Relaxed structures from a DFT study of Si on Ag's site at the coherent twin boundary on (111) in Ag (Fm-3m)

They can include metastable forms, forms that only their symmetry keeps from distorting, and reference structures, such as a clean host or a free molecule. Many lattices were held, and may come from another functional. Learned potentials proposed many of the starting structures, and made any amorphous part.

A periodic cell with the fault and a point defect at one site (167 Ag and 1 Si atoms), relaxed in r2SCAN:
168
Lattice="8.7106 -5.0291 0 0 10.0582 0 0 0 33.2291" pbc="T T T"
Ag 5.814 -3.357 2.369
Ag 1.45 -0.837 2.368
Ag 4.358 -0.84 2.355
Ag 7.259 -0.835 2.355
Ag 0 1.674 2.368
Ag 2.897 1.672 2.369
Ag 5.804 1.675 2.355
Ag 1.452 4.194 2.355
Ag 4.353 4.189 2.355
Ag 7.261 4.192 2.368
Ag 0 6.713 2.369
Ag 2.906 6.704 2.355
Ag 2.919 -1.685 4.72
Ag 5.815 -1.679 4.73
Ag 4.349 0.833 4.73
Ag 7.257 0.846 4.73
Ag 5.792 3.344 4.72
Ag 0 3.37 4.72
Ag 2.896 3.35 4.73
Ag 1.453 5.876 4.73
Ag 4.362 5.862 4.73
Ag 7.274 -4.2 4.757
Ag 1.436 0.829 4.757
Ag 0 8.4 4.757
Ag 4.359 -2.517 7.103
Ag 7.274 -2.533 7.103
Si 0 0 7.103
Ag 2.88 -0.004 7.103
Ag 5.807 0 7.103
Ag 1.436 2.496 7.103
Ag 4.352 2.513 7.103
Ag 7.267 2.537 7.103
Ag 0 5.033 7.103
Ag 2.904 5.029 7.103
Ag 5.831 5.025 7.103
Ag 1.444 7.566 7.103
Ag 7.274 -4.2 9.448
Ag 1.436 0.829 9.448
Ag 0 8.4 9.448
Ag 2.919 -1.685 9.485
Ag 5.815 -1.679 9.475
Ag 4.349 0.833 9.475
Ag 7.257 0.846 9.475
Ag 5.792 3.344 9.485
Ag 0 3.37 9.485
Ag 2.896 3.35 9.475
Ag 1.453 5.876 9.475
Ag 4.362 5.862 9.475
Ag 5.814 -3.357 11.836
Ag 1.45 -0.837 11.837
Ag 4.358 -0.84 11.85
Ag 7.259 -0.835 11.85
Ag 0 1.674 11.837
Ag 2.897 1.672 11.836
Ag 5.804 1.675 11.85
Ag 1.452 4.194 11.85
Ag 4.353 4.189 11.85
Ag 7.261 4.192 11.837
Ag 0 6.713 11.836
Ag 2.906 6.704 11.85
Ag 4.359 -2.516 14.216
Ag 7.26 -2.516 14.216
Ag 0 0 14.219
Ag 2.902 0 14.216
Ag 5.807 0 14.22
Ag 1.451 2.513 14.216
Ag 4.352 2.513 14.216
Ag 7.259 2.516 14.216
Ag 0 5.033 14.216
Ag 2.904 5.029 14.22
Ag 5.809 5.029 14.216
Ag 1.451 7.545 14.216
Ag 7.259 -4.191 16.593
Ag 2.904 -1.677 16.59
Ag 5.808 -1.676 16.591
Ag 1.452 0.838 16.593
Ag 4.355 0.838 16.591
Ag 7.259 0.839 16.591
Ag 0 3.353 16.59
Ag 2.903 3.353 16.591
Ag 5.807 3.353 16.59
Ag 1.452 5.868 16.591
Ag 4.356 5.867 16.591
Ag 0 8.381 16.593
Ag 5.807 -3.353 18.966
Ag 1.452 -0.838 18.966
Ag 4.355 -0.837 18.966
Ag 7.258 -0.839 18.966
Ag 0 1.677 18.966
Ag 2.904 1.676 18.966
Ag 5.808 1.676 18.966
Ag 1.453 4.19 18.966
Ag 4.355 4.192 18.966
Ag 7.258 4.191 18.966
Ag 0 6.705 18.966
Ag 2.903 6.705 18.966
Ag 4.355 -2.514 21.339
Ag 7.259 -2.515 21.339
Ag 0 0 21.341
Ag 2.903 0 21.339
Ag 5.807 0 21.34
Ag 1.452 2.514 21.339
Ag 4.356 2.515 21.339
Ag 7.259 2.515 21.339
Ag 0 5.028 21.339
Ag 2.904 5.029 21.34
Ag 5.808 5.029 21.339
Ag 1.451 7.544 21.339
Ag 7.258 -4.19 23.717
Ag 2.902 -1.675 23.717
Ag 5.808 -1.677 23.717
Ag 1.453 0.839 23.717
Ag 4.355 0.838 23.717
Ag 7.259 0.839 23.717
Ag 0 3.351 23.717
Ag 2.903 3.353 23.717
Ag 5.809 3.354 23.717
Ag 1.452 5.868 23.717
Ag 4.356 5.867 23.717
Ag 0 8.381 23.717
Ag 4.355 -2.514 26.095
Ag 7.259 -2.515 26.095
Ag 0 0 26.094
Ag 2.903 0 26.095
Ag 5.807 0 26.094
Ag 1.452 2.514 26.095
Ag 4.356 2.515 26.095
Ag 7.259 2.515 26.095
Ag 0 5.028 26.095
Ag 2.904 5.029 26.094
Ag 5.808 5.029 26.095
Ag 1.451 7.544 26.095
Ag 5.807 -3.353 28.468
Ag 1.452 -0.838 28.468
Ag 4.355 -0.837 28.469
Ag 7.258 -0.839 28.469
Ag 0 1.677 28.468
Ag 2.904 1.676 28.468
Ag 5.808 1.676 28.469
Ag 1.453 4.19 28.469
Ag 4.355 4.192 28.469
Ag 7.258 4.191 28.468
Ag 0 6.705 28.468
Ag 2.903 6.705 28.469
Ag 7.259 -4.191 30.841
Ag 2.904 -1.677 30.844
Ag 5.808 -1.676 30.843
Ag 1.452 0.838 30.841
Ag 4.355 0.838 30.843
Ag 7.259 0.839 30.843
Ag 0 3.353 30.844
Ag 2.903 3.353 30.843
Ag 5.807 3.353 30.844
Ag 1.452 5.868 30.843
Ag 4.356 5.867 30.843
Ag 0 8.381 30.841
Ag 4.359 -2.516 33.218
Ag 7.26 -2.516 33.218
Ag 0 0 33.215
Ag 2.902 0 33.218
Ag 5.807 0 33.214
Ag 1.451 2.513 33.218
Ag 4.352 2.513 33.218
Ag 7.259 2.516 33.218
Ag 0 5.033 33.218
Ag 2.904 5.029 33.214
Ag 5.809 5.029 33.218
Ag 1.451 7.545 33.218

A periodic cell with the fault and a point defect at one site (167 Ag and 1 Si atoms), relaxed in r2SCAN:
168
Lattice="8.7106 -5.0291 0 0 10.0582 0 0 0 33.2291" pbc="T T T"
Ag 4.369 -0.846 2.345
Ag 1.452 4.207 2.345
Ag 7.245 4.183 2.345
Ag 1.452 -0.821 2.381
Ag 7.266 -0.842 2.36
Ag 0.015 1.668 2.381
Ag 2.888 1.668 2.381
Ag 5.8 1.671 2.36
Ag 8.71 1.685 2.36
Ag 4.348 4.188 2.36
Ag 2.904 6.714 2.36
Ag 5.814 6.701 2.36
Ag 7.285 -4.191 4.726
Ag 2.891 -1.654 4.726
Ag 5.807 -1.677 4.725
Si 1.452 0.838 4.727
Ag 4.329 0.838 4.726
Ag 7.259 0.838 4.725
Ag 0.013 3.33 4.726
Ag 2.891 3.33 4.726
Ag 5.807 3.353 4.725
Ag 1.452 5.868 4.725
Ag 4.355 5.867 4.725
Ag 0.013 8.404 4.726
Ag 4.349 -2.51 7.096
Ag 7.245 -2.507 7.112
Ag 0.015 0.009 7.077
Ag 2.888 0.009 7.077
Ag 5.8 0.003 7.096
Ag 1.452 2.497 7.077
Ag 4.369 2.523 7.112
Ag 7.265 2.519 7.096
Ag 0 5.021 7.096
Ag 2.903 5.021 7.096
Ag 5.814 5.032 7.096
Ag 1.452 7.528 7.112
Ag 7.263 -4.193 9.467
Ag 2.903 -1.672 9.467
Ag 5.805 -1.675 9.478
Ag 1.452 0.838 9.468
Ag 4.351 0.836 9.467
Ag 7.259 0.838 9.473
Ag 0.004 3.35 9.467
Ag 2.9 3.35 9.467
Ag 5.809 3.354 9.478
Ag 1.452 5.865 9.478
Ag 4.355 5.867 9.473
Ag 0 8.387 9.467
Ag 5.809 -3.353 11.843
Ag 1.452 -0.837 11.844
Ag 4.355 -0.838 11.845
Ag 7.26 -0.839 11.843
Ag 0.001 1.676 11.844
Ag 2.903 1.676 11.844
Ag 5.805 1.676 11.843
Ag 1.452 4.19 11.845
Ag 4.354 4.19 11.843
Ag 7.26 4.191 11.845
Ag 0 6.707 11.843
Ag 2.903 6.707 11.843
Ag 4.356 -2.515 14.218
Ag 7.259 -2.515 14.219
Ag 0 0 14.22
Ag 2.903 0 14.22
Ag 5.808 0 14.218
Ag 1.452 2.514 14.22
Ag 4.355 2.514 14.219
Ag 7.259 2.514 14.218
Ag 0 5.029 14.218
Ag 2.904 5.029 14.218
Ag 5.807 5.029 14.218
Ag 1.452 7.544 14.219
Ag 7.258 -4.191 16.593
Ag 2.904 -1.677 16.593
Ag 5.807 -1.676 16.593
Ag 1.452 0.838 16.594
Ag 4.356 0.838 16.593
Ag 7.259 0.838 16.592
Ag 0 3.353 16.593
Ag 2.904 3.353 16.593
Ag 5.807 3.353 16.593
Ag 1.452 5.867 16.593
Ag 4.355 5.867 16.592
Ag 0 8.382 16.593
Ag 5.807 -3.353 18.967
Ag 1.452 -0.839 18.968
Ag 4.354 -0.838 18.967
Ag 7.259 -0.838 18.967
Ag 0 1.677 18.968
Ag 2.904 1.677 18.968
Ag 5.807 1.676 18.967
Ag 1.452 4.19 18.967
Ag 4.355 4.191 18.967
Ag 7.26 4.192 18.967
Ag 0 6.706 18.967
Ag 2.904 6.706 18.967
Ag 4.354 -2.514 21.341
Ag 7.259 -2.515 21.341
Ag -0.001 0 21.341
Ag 2.904 0 21.341
Ag 5.807 0.001 21.341
Ag 1.452 2.515 21.341
Ag 4.355 2.514 21.341
Ag 7.26 2.515 21.341
Ag 0 5.028 21.341
Ag 2.904 5.028 21.341
Ag 5.808 5.03 21.341
Ag 1.452 7.544 21.341
Ag 7.26 -4.191 23.719
Ag 2.903 -1.676 23.719
Ag 5.807 -1.676 23.719
Ag 1.452 0.838 23.718
Ag 4.354 0.838 23.719
Ag 7.259 0.838 23.719
Ag 0 3.352 23.719
Ag 2.903 3.352 23.719
Ag 5.807 3.353 23.719
Ag 1.452 5.867 23.719
Ag 4.355 5.867 23.719
Ag 0.001 8.382 23.719
Ag 7.259 -2.515 26.096
Ag 0 0 26.097
Ag 2.904 0 26.097
Ag 5.807 0.001 26.097
Ag 8.71 0 26.097
Ag 1.452 2.515 26.097
Ag 4.355 2.514 26.096
Ag 7.26 2.514 26.097
Ag 2.905 5.029 26.097
Ag 5.807 5.03 26.097
Ag 1.452 7.544 26.096
Ag 4.354 7.543 26.097
Ag 5.807 -3.353 28.471
Ag 1.452 -0.839 28.469
Ag 4.356 -0.838 28.471
Ag 7.259 -0.838 28.471
Ag -0.001 1.677 28.469
Ag 2.904 1.677 28.469
Ag 5.807 1.676 28.471
Ag 1.452 4.191 28.471
Ag 4.355 4.191 28.471
Ag 7.259 4.191 28.471
Ag 0 6.706 28.471
Ag 2.904 6.706 28.471
Ag 7.26 -4.191 30.845
Ag 2.903 -1.675 30.845
Ag 5.809 -1.678 30.847
Ag 1.452 0.838 30.841
Ag 4.354 0.838 30.845
Ag 7.259 0.838 30.843
Ag 0.001 3.352 30.845
Ag 2.903 3.352 30.845
Ag 5.805 3.351 30.847
Ag 1.452 5.87 30.847
Ag 4.355 5.867 30.843
Ag 0 8.383 30.845
Ag 4.358 -2.517 33.213
Ag 7.266 -2.519 33.224
Ag 0.002 0.001 33.221
Ag 2.902 0.001 33.221
Ag 5.81 -0.001 33.213
Ag 1.452 2.512 33.221
Ag 4.348 2.511 33.224
Ag 7.256 2.512 33.213
Ag -0.001 5.032 33.213
Ag 2.904 5.032 33.213
Ag 5.804 5.028 33.213
Ag 1.452 7.552 33.224

A periodic cell with the fault and a point defect at one site (167 Ag and 1 Si atoms), relaxed in r2SCAN:
168
Lattice="8.7106 -5.0291 0 0 10.0582 0 0 0 33.2291" pbc="T T T"
Ag 2.904 0.018 0.007
Ag 1.467 2.506 0.007
Ag 4.34 2.506 0.007
Ag 5.807 -3.353 2.354
Ag 1.465 -0.816 2.354
Ag 4.343 -0.816 2.354
Ag 7.259 -0.838 2.354
Ag 0.026 1.676 2.354
Si 2.904 1.676 2.354
Ag 5.781 1.676 2.354
Ag 1.465 4.169 2.354
Ag 4.342 4.169 2.354
Ag 7.259 4.191 2.354
Ag 0 6.705 2.354
Ag 2.904 6.706 2.354
Ag 7.266 -4.186 4.72
Ag 5.799 -1.673 4.72
Ag 8.696 -1.668 4.735
Ag 1.467 0.847 4.7
Ag 4.34 0.847 4.7
Ag 7.252 0.843 4.72
Ag 2.904 3.335 4.7
Ag 5.821 3.361 4.735
Ag 1.451 5.859 4.72
Ag 4.356 5.859 4.72
Ag 0.008 8.385 4.72
Ag 2.904 8.365 4.735
Ag 7.255 -2.513 7.1
Ag 0.007 0.004 7.089
Ag 2.904 0.002 7.092
Ag 5.8 0.004 7.089
Ag 8.708 0.002 7.1
Ag 1.453 2.514 7.092
Ag 4.354 2.514 7.092
Ag 7.263 2.516 7.1
Ag 2.904 5.021 7.089
Ag 5.81 5.032 7.1
Ag 1.451 7.54 7.1
Ag 4.356 7.54 7.1
Ag 7.261 -4.191 9.472
Ag 2.904 -1.675 9.471
Ag 5.807 -1.675 9.472
Ag 1.453 0.839 9.471
Ag 4.354 0.839 9.471
Ag 7.257 0.838 9.472
Ag 0.001 3.352 9.471
Ag 2.904 3.352 9.471
Ag 5.806 3.352 9.471
Ag 1.453 5.866 9.472
Ag 4.354 5.866 9.472
Ag 0.001 8.384 9.472
Ag 5.807 -3.353 11.844
Ag 1.452 -0.838 11.846
Ag 4.355 -0.838 11.846
Ag 7.26 -0.839 11.846
Ag 0 1.676 11.846
Ag 2.904 1.676 11.847
Ag 5.807 1.676 11.846
Ag 1.452 4.191 11.846
Ag 4.355 4.191 11.846
Ag 7.258 4.19 11.846
Ag 0 6.705 11.844
Ag 2.904 6.706 11.846
Ag 4.356 -2.515 14.221
Ag 7.259 -2.515 14.221
Ag 0.001 0 14.221
Ag 2.904 0 14.221
Ag 5.807 0 14.221
Ag 1.452 2.514 14.221
Ag 4.355 2.514 14.221
Ag 7.259 2.514 14.221
Ag 0 5.03 14.221
Ag 2.904 5.028 14.221
Ag 5.807 5.03 14.221
Ag 1.451 7.544 14.221
Ag 7.259 -4.19 16.594
Ag 2.904 -1.675 16.594
Ag 5.806 -1.677 16.594
Ag 1.451 0.838 16.595
Ag 4.356 0.838 16.595
Ag 7.259 0.839 16.594
Ag 0.001 3.352 16.594
Ag 2.904 3.353 16.595
Ag 5.806 3.352 16.594
Ag 1.451 5.867 16.594
Ag 4.356 5.867 16.594
Ag 0.001 8.382 16.594
Ag 5.807 -3.353 18.969
Ag 1.452 -0.838 18.969
Ag 4.355 -0.838 18.969
Ag 7.259 -0.838 18.969
Ag 0 1.676 18.969
Ag 2.904 1.676 18.969
Ag 5.807 1.676 18.969
Ag 1.452 4.191 18.969
Ag 4.355 4.191 18.969
Ag 7.259 4.191 18.969
Ag 0 6.705 18.969
Ag 2.904 6.706 18.969
Ag 4.356 -2.514 21.342
Ag 7.259 -2.515 21.342
Ag 0.001 0.001 21.343
Ag 2.904 -0.001 21.342
Ag 5.806 0.001 21.343
Ag 1.451 2.515 21.342
Ag 4.356 2.515 21.342
Ag 7.259 2.514 21.342
Ag 0.001 5.029 21.342
Ag 2.904 5.028 21.343
Ag 5.806 5.029 21.342
Ag 1.451 7.544 21.342
Ag 7.259 -4.19 23.721
Ag 2.904 -1.676 23.72
Ag 5.807 -1.677 23.721
Ag 1.452 0.838 23.72
Ag 4.355 0.838 23.72
Ag 7.259 0.839 23.721
Ag 0.001 3.352 23.72
Ag 2.904 3.353 23.72
Ag 5.807 3.352 23.72
Ag 1.451 5.867 23.721
Ag 4.356 5.867 23.721
Ag 0 8.381 23.721
Ag 4.355 -2.514 26.099
Ag 7.259 -2.515 26.099
Ag 0 0 26.098
Ag 2.904 -0.001 26.097
Ag 5.807 0 26.098
Ag 1.451 2.515 26.097
Ag 4.356 2.515 26.097
Ag 7.259 2.514 26.099
Ag 0 5.029 26.099
Ag 2.904 5.029 26.098
Ag 5.807 5.029 26.099
Ag 1.452 7.544 26.099
Ag 5.807 -3.353 28.47
Ag 1.452 -0.837 28.473
Ag 4.355 -0.837 28.473
Ag 7.261 -0.839 28.474
Ag 0.001 1.676 28.473
Ag 2.904 1.676 28.468
Ag 5.806 1.676 28.473
Ag 1.453 4.19 28.473
Ag 4.354 4.19 28.473
Ag 7.257 4.19 28.474
Ag 0 6.705 28.47
Ag 2.904 6.708 28.474
Ag 5.81 -1.679 30.841
Ag 1.454 0.839 30.848
Ag 4.353 0.839 30.848
Ag 7.262 0.837 30.841
Ag 2.904 3.35 30.848
Ag 8.708 3.351 30.841
Ag 1.451 5.871 30.841
Ag 4.356 5.871 30.841
Ag 7.256 5.866 30.841
Ag 2.904 -1.669 30.851
Ag 0.007 3.349 30.851
Ag 5.8 3.349 30.851
Ag 4.356 -2.506 33.217
Ag 7.266 -2.52 33.217
Ag 5.821 -0.008 33.201
Ag 7.252 2.509 33.217
Ag 0.008 5.026 33.217
Ag 2.904 5.046 33.201
Ag 5.799 5.026 33.217
Ag 8.696 5.021 33.201
Ag 1.451 7.552 33.217

A periodic cell with the fault and a point defect at one site (167 Ag and 1 Si atoms), relaxed in r2SCAN:
168
Lattice="8.7106 -5.0291 0 0 10.0582 0 0 0 33.2291" pbc="T T T"
Ag 1.436 -0.829 2.327
Ag 4.348 -0.833 2.348
Ag 7.258 -0.847 2.348
Ag 0 1.658 2.327
Ag 5.815 1.68 2.348
Ag 1.453 4.182 2.348
Ag 4.363 4.196 2.348
Ag 7.275 4.2 2.327
Ag 2.895 6.709 2.348
Ag 5.793 -3.344 2.363
Ag 2.918 1.685 2.363
Ag 0 6.689 2.363
Ag 7.261 -4.192 4.716
Ag 2.896 -1.672 4.712
Ag 5.804 -1.674 4.723
Ag 1.45 0.837 4.716
Ag 4.359 0.839 4.723
Ag 7.258 0.835 4.723
Ag 0 3.344 4.712
Ag 2.906 3.355 4.723
Ag 5.814 3.357 4.712
Ag 1.452 5.864 4.723
Ag 4.352 5.869 4.723
Ag 0 8.384 4.716
Ag 4.352 -2.513 7.093
Ag 7.258 -2.516 7.095
Ag 0 0 7.1
Ag 2.902 0.001 7.095
Ag 5.807 0 7.098
Ag 1.452 2.513 7.095
Ag 4.358 2.516 7.093
Ag 7.261 2.515 7.095
Ag 0 5.026 7.093
Ag 2.904 5.029 7.098
Ag 5.808 5.03 7.095
Ag 1.45 7.544 7.095
Ag 7.258 -4.191 9.475
Ag 2.902 -1.676 9.472
Ag 5.807 -1.676 9.472
Ag 1.452 0.839 9.475
Ag 4.356 0.838 9.472
Ag 7.259 0.838 9.472
Ag 0 3.351 9.472
Ag 2.904 3.353 9.472
Ag 5.808 3.353 9.472
Ag 1.452 5.867 9.472
Ag 4.355 5.868 9.472
Ag 0 8.381 9.475
Ag 5.807 -3.353 11.847
Ag 1.452 -0.838 11.847
Ag 4.355 -0.837 11.847
Ag 7.258 -0.839 11.847
Ag 0 1.677 11.847
Ag 2.904 1.676 11.847
Ag 5.808 1.676 11.847
Ag 1.453 4.19 11.847
Ag 4.356 4.192 11.847
Ag 7.259 4.191 11.847
Ag 0 6.705 11.847
Ag 2.902 6.705 11.847
Ag 4.355 -2.514 14.222
Ag 7.259 -2.515 14.222
Ag 0 0 14.223
Ag 2.903 0 14.222
Ag 5.807 0 14.222
Ag 1.451 2.514 14.222
Ag 4.356 2.515 14.222
Ag 7.259 2.515 14.222
Ag 0 5.029 14.222
Ag 2.904 5.029 14.222
Ag 5.808 5.029 14.222
Ag 1.451 7.544 14.222
Ag 7.258 -4.19 16.596
Ag 2.903 -1.676 16.596
Ag 5.808 -1.677 16.596
Ag 1.453 0.839 16.596
Ag 4.355 0.837 16.596
Ag 7.258 0.839 16.596
Ag 0 3.352 16.596
Ag 2.903 3.353 16.596
Ag 5.808 3.353 16.596
Ag 1.452 5.868 16.596
Ag 4.356 5.866 16.596
Ag 0 8.381 16.596
Ag 5.809 -3.354 18.971
Ag 1.452 -0.838 18.97
Ag 4.355 -0.838 18.97
Ag 7.258 -0.838 18.97
Ag 0 1.677 18.97
Ag 2.902 1.675 18.971
Ag 5.807 1.676 18.97
Ag 1.452 4.191 18.97
Ag 4.355 4.191 18.97
Ag 7.259 4.191 18.97
Ag 0 6.707 18.971
Ag 2.903 6.705 18.97
Ag 4.356 -2.515 21.344
Ag 7.259 -2.514 21.344
Ag 0 0 21.343
Ag 2.904 0 21.344
Ag 5.807 0 21.346
Ag 1.452 2.515 21.344
Ag 4.355 2.514 21.344
Ag 7.258 2.514 21.344
Ag 0 5.03 21.344
Ag 2.904 5.029 21.346
Ag 5.807 5.029 21.344
Ag 1.452 7.543 21.344
Ag 7.258 -4.191 23.721
Ag 2.904 -1.677 23.723
Ag 5.808 -1.676 23.724
Ag 1.452 0.838 23.721
Ag 4.355 0.837 23.724
Ag 7.258 0.839 23.724
Ag 0 3.353 23.723
Ag 2.903 3.353 23.724
Ag 5.807 3.353 23.723
Ag 1.452 5.868 23.724
Ag 4.356 5.866 23.724
Ag 0 8.381 23.721
Ag 4.358 -2.516 26.103
Ag 7.26 -2.515 26.101
Ag 0 0 26.096
Ag 2.902 -0.001 26.101
Ag 5.807 0 26.099
Ag 1.451 2.514 26.101
Ag 4.353 2.513 26.103
Ag 7.259 2.516 26.101
Ag 0 5.032 26.103
Ag 2.904 5.029 26.099
Ag 5.808 5.029 26.101
Ag 1.452 7.545 26.101
Ag 5.814 -3.357 28.48
Ag 1.45 -0.837 28.476
Ag 4.359 -0.839 28.469
Ag 7.258 -0.835 28.469
Ag 0 1.674 28.476
Ag 2.896 1.672 28.48
Ag 5.804 1.674 28.469
Ag 1.452 4.194 28.469
Ag 4.352 4.19 28.469
Ag 7.261 4.192 28.476
Ag 0 6.714 28.48
Ag 2.906 6.703 28.469
Ag 2.918 -1.684 30.83
Ag 5.815 -1.68 30.845
Ag 4.348 0.833 30.845
Ag 7.258 0.847 30.845
Ag 2.896 3.349 30.845
Ag 5.793 3.345 30.83
Ag 0 3.369 30.83
Ag 1.453 5.876 30.845
Ag 4.362 5.862 30.845
Ag 7.275 -4.2 30.865
Ag 1.436 0.829 30.865
Ag 0 8.4 30.865
Ag 4.355 -2.515 33.211
Ag 7.272 -2.537 33.21
Si 0 0 33.21
Ag 2.877 0 33.21
Ag 5.807 0 33.211
Ag 1.439 2.492 33.21
Ag 4.355 2.515 33.211
Ag 7.272 2.537 33.21
Ag 0 5.029 33.211
Ag 2.904 5.029 33.211
Ag 5.833 5.029 33.21
Ag 1.439 7.566 33.21
